DFT results

- La3AgN [Pnma]: r²SCAN+rVV10 electric field gradient Vzz at Ag 0.70 ×10²¹ V/m², Ag quadrupolar asymmetry parameter ηQ 0.85, electric field gradient Vzz at N -0.73 ×10²¹ V/m², N quadrupolar asymmetry parameter ηQ 0.08, magnitude of e²qQ/h at the N site 0.361 MHz, highest zero-field quadrupole resonance frequency of the N nuclei 0.278 MHz
- V4MnFe [C2/m, No. 12]: DFT (r2SCAN) elastic stiffness C46 -4.4 GPa
- BaMo3As3 [P6_3/m, No. 176]: DFT (r2SCAN) mean atomic volume 23.0 Å³ per atom
- Co3Al4 [R-3m]: DFT (r2SCAN) Neel temperature 55 K, magnetic transition temperature from mean-field theory (MFT) 81 K, Curie–Weiss temperature 79 K, bandwidth of spin-wave excitations 103 meV
- Ag2CuHgF6 [P2_1/c, No. 14]: r²SCAN+U NN Cu–F separation 1.92 Å, NN Hg–F separation 2.11 Å, NN Ag–F separation 2.41 Å
- BaNbS3 [P6_3/mmc, No. 194]: DFT (r2SCAN) ΔHf -1.74 eV atom⁻¹
- β1-K2ThF6: DFT (r2SCAN) elastic stiffness C11 73.6 GPa, elastic stiffness C12 37.7 GPa, elastic stiffness C13 24.8 GPa, elastic stiffness C33 136 GPa, elastic stiffness C44 17.6 GPa
- Mg5FeCl12 [C2/m, No. 12]: r²SCAN+U+rVV10 hole mass mh along the layers 7.2 mₑ, hole density-of-states effective mass 5.4 mₑ, effective DOS Nv (T = 300 K) 3.1e+20 per cm³, valence-band separation Ev1 − Ev2 within the VBM spin channel 1.07 eV, energy spacing ΔE between the α- and β-spin valence-band tops 0.71 eV
- FeClF6 [P2_1, No. 4]: r²SCAN+U+rVV10 NN Cl–F separation 1.64 Å, NN Fe–F separation 1.92 Å
- Rb2SrAs2O6 [C2/m, No. 12]: DFT (r2SCAN) n-type DOS effective mass 1.0 mₑ, NC (300 K) 2.6e+19 per cm³, energy separation between the two lowest conduction bands 1.32 eV, mh* 1.6 mₑ, hole density-of-states effective mass 1.8 mₑ, effective DOS Nv (T = 300 K) 6.2e+19 per cm³
- SrLaAuSn [F-43m, No. 216]: DFT (r2SCAN) K0 51 GPa
- Ca3IrAg2 [Cmmm, No. 65]: DFT (r2SCAN) energy width ΔE of the hyperbolic window 0.00 eV, interband ε2 averaged over 800–2500 nm 39
- CaYNi8C2 [P6/mmm, No. 191]: DFT (r2SCAN) Fermi-level density of states 0.78 per eV per atom
- Ho2CrS4 [Pca2_1, No. 29]: r²SCAN shifted to the HSE06 gap refractive index along the a axis at 589 nm 3.64, refractive index n along [010] at λ = 589 nm 2.09, n (E ∥ c, λ = 589 nm) 2.72
- NaCa4F10 [C2/m, No. 12]: hybrid DFT (HSE06) calculated VBM–CBM gap 2.81 eV
- LiTa2Ru3 [P4/mmm]: DFT (r2SCAN) average Bader charge of Li 0.83 e, average Bader charge of Ta 1.31 e, average Bader charge of Ru -1.15 e